{"formula": "YScAu₂Ga₂", "sg": "P-3m1, trigonal", "case": "(11-20) surface, thickness t = 8.8 Å", "xc": "r²SCAN+SOC", "mean density of states in a window of roughly ±0.2 eV centred on EF [states/eV per atom]": 0.513}
{"formula": "BaZn2AsSb", "sg": "P4/nmm", "case": "(100) surface, 7.3 Å film", "xc": "GGA-PBEsol", "mean density of states in a window of roughly ±0.2 eV centred on EF [states/eV per atom]": 0.425}
{"formula": "Ti₃MoC₄", "sg": "C2/m, monoclinic", "xc": "BEEF-vdW", "mean density of states in a window of roughly ±0.2 eV centred on EF [states/eV per atom]": 0.337}
{"formula": "CuClI", "sg": "P-1, triclinic", "case": "(100) surface, thickness t = 16.2 Å", "xc": "HISS", "mean density of states in a window of roughly ±0.2 eV centred on EF [states/eV per atom]": 0.549}
{"formula": "LiZrSe₂", "case": "(11-20) slab, with a thickness of about 11 Å", "xc": "GGA-PBEsol", "mean density of states in a window of roughly ±0.2 eV centred on EF [states/eV per atom]": 0.344}
{"formula": "LaRu₂Sb₂", "case": "(101) slab, ca. 8 Å thick, in the ordered crystal's own setting", "xc": "r²SCAN", "mean density of states in a window of roughly ±0.2 eV centred on EF [states/eV per atom]": 0.854}
{"formula": "D0a TiCu₃", "case": "(100) surface, thickness t = 6.4 Å", "xc": "WC", "mean density of states in a window of roughly ±0.2 eV centred on EF [states/eV per atom]": 1.023}
{"formula": "MgWRh2", "sg": "P4/mmm", "case": "(110) surface, 4.0 Å film", "xc": "DFT-LDA", "mean density of states in a window of roughly ±0.2 eV centred on EF [states/eV per atom]": 0.834}
{"formula": "SrGaSi", "sg": "P-6m2, hexagonal", "xc": "r²SCAN+rVV10", "mean density of states in a window of roughly ±0.2 eV centred on EF [states/eV per atom]": 0.333, "average electron speed at the Fermi level [10⁵ m/s]": 6.555}
{"formula": "WCo3", "sg": "I4/mmm", "case": "(100) surface, 5.3 Å film", "xc": "r²SCAN", "remark": "doubtful", "mean density of states in a window of roughly ±0.2 eV centred on EF [states/eV per atom]": 0.811, "near-EF spin polarization [%]": -25.61, "largest local spin magnetic moment μ_spin [Bohr magnetons]": 1.878}
{"formula": "MgTaGe", "case": "(001) slab, thickness ≈ 14 Å, indices referred to the ordered cell, In substituted for the outermost Mg", "xc": "GGA-PBEsol", "mean density of states in a window of roughly ±0.2 eV centred on EF [states/eV per atom]": 0.572}
{"formula": "MgGa₂Al₂", "sg": "I4/mmm, tetragonal", "xc": "rMS-RPBEl", "mean density of states in a window of roughly ±0.2 eV centred on EF [states/eV per atom]": 0.295}
{"formula": "HfZrSn", "sg": "Pnma", "case": "(001) surface, 13.6 Å film", "xc": "GAM", "mean density of states in a window of roughly ±0.2 eV centred on EF [states/eV per atom]": 0.959}
{"formula": "Co₂AgSn₄", "sg": "R-3m, rhombohedral", "xc": "r²SCAN+rVV10", "mean density of states in a window of roughly ±0.2 eV centred on EF [states/eV per atom]": 0.508}
{"formula": "RuNi", "sg": "P3m1, trigonal", "xc": "r²SCAN", "mean density of states in a window of roughly ±0.2 eV centred on EF [states/eV per atom]": 1.191}
{"formula": "ZrTa₃Ga₂", "sg": "Fmm2, orthorhombic", "case": "(110) surface, thickness t = 4.5 Å", "xc": "BEEF-vdW", "mean density of states in a window of roughly ±0.2 eV centred on EF [states/eV per atom]": 0.811}
{"formula": "ScPdIn₂", "sg": "Cmcm, orthorhombic", "case": "(001) surface, thickness t = 10.9 Å", "xc": "HSE", "mean density of states in a window of roughly ±0.2 eV centred on EF [states/eV per atom]": 0.447}
{"formula": "LaInO", "sg": "P4/nmm, tetragonal", "case": "(100) surface, thickness t = 4.0 Å", "xc": "GGA-PBEsol", "remark": "doubtful", "mean density of states in a window of roughly ±0.2 eV centred on EF [states/eV per atom]": 0.558}
{"formula": "Sc₄C₂F₃", "sg": "P-3m1, trigonal", "case": "free-standing 2D crystal, thickness of 2 layers", "xc": "HSE06+D3(BJ)", "mean density of states in a window of roughly ±0.2 eV centred on EF [states/eV per atom]": 0.262}
{"formula": "SrPdCuGe₂", "sg": "I-4m2, tetragonal", "case": "(100) surface, thickness t = 8.6 Å", "xc": "BEEF-vdW", "mean density of states in a window of roughly ±0.2 eV centred on EF [states/eV per atom]": 0.620}
{"formula": "LaAu₂In", "sg": "P6₃/mmc, hexagonal", "case": "(10-10) surface, thickness t = 12.5 Å", "xc": "HSE", "mean density of states in a window of roughly ±0.2 eV centred on EF [states/eV per atom]": 0.512}
{"formula": "hexagonal close-packed titanium", "xc": "HSE", "mean density of states in a window of roughly ±0.2 eV centred on EF [states/eV per atom]": 0.561, "average electron speed at the Fermi level [10⁵ m/s]": 4.445}
{"formula": "Mg₄Pt₂PdAg", "sg": "R-3m, rhombohedral", "case": "(11-20) surface, thickness t = 6.7 Å", "xc": "r²SCAN", "remark": "doubtful", "mean density of states in a window of roughly ±0.2 eV centred on EF [states/eV per atom]": 0.374}
{"formula": "PdAuAg₄", "sg": "C2/m, monoclinic", "case": "(100) surface, thickness t = 12.8 Å", "xc": "r²SCAN+SOC", "mean density of states in a window of roughly ±0.2 eV centred on EF [states/eV per atom]": 0.292}